formula	symmetry	case	functional	result
Ca1 Cu2 Se3 Si1 Te1	Cm, monoclinic	-	HSE06	hole effective mass (harmonic mean over directions) 0.549 m₀
TiS2	R3m	sheet, 2 layers	r²SCAN+D3(BJ)	cleavage energy E$_{cl}$ 0.41 J m⁻²